Calculated properties

At the r²SCAN+U level, Rb7Na4SrCe4F24 (Cmm2) shows an atomic volume of 18.3 Å³/atom.